Simulation summary

[r²SCAN+rVV10] Co5IrTe12 in C2/m: 3d-projected local density of states at the Fermi level per eV per cobalt atom = 0.55, 5d-projected local density of states at the Fermi level per eV per iridium atom = 0.37, 5s-projected local density of states at the Fermi level per eV per tellurium atom = 0.010, 5p-projected local density of states at the Fermi level per eV per tellurium atom = 0.38
[r²SCAN+rVV10] FrNaBr2 in P4/nmm: ΔH_f = -1.8 eV/atom
[r²SCAN+rVV10] Sr2ZnAs2 in Cmc21: bulk modulus B = 48 GPa
[r²SCAN+rVV10] K2Cu2ThTe4 in C2/m: electron DOS effective mass = 0.78 m0, effective density of states in the conduction band at 300 K = 1.7e+19 per cm³, gap to the next-higher conduction band = 1.03 eV, hole effective mass m_h* = 0.68 m0, hole DOS mass m_dh = 1.6 m0, N_v at 300 K = 5.2e+19 per cm³
[HSE] MnGeTe4 in P2/m: calculated electronic band gap = 0.0 eV
[r²SCAN] ordered In0.5Ga0.5S in I4/mcm: CIELAB lightness L* = 59, CIELAB a* = 2, CIELAB b* (+ yellow, − blue) = -2, colour coordinate C* (CIELAB) = 3
[r²SCAN] Zr10IrSb5 in I422 (remark: metallic, and in good metals electrons carry most of the heat): bulk/shear modulus ratio = 2.20, longitudinal wave speed c_L = 4.95 km/s, shear-wave speed c_s = 2.63 km/s, Debye sound velocity v_D = 2.94 km/s, Debye temperature = 314 K, minimum phonon thermal conductivity = 0.73 W m⁻¹ K⁻¹
[r²SCAN+U] CdNp4O12 in C2/m: number of electrons in occupied 4d states per Cd atom = 9.9, occupied Cd 4d band center relative to the valence band maximum = -7.59 eV, number of electrons in occupied 6d states per Np atom = 1.5, occupied Np 6d band center relative to the valence band maximum = -3.85 eV, number of electrons in occupied 5f states per Np atom = 3.5, occupied Np 5f band center relative to the valence band maximum = -1.92 eV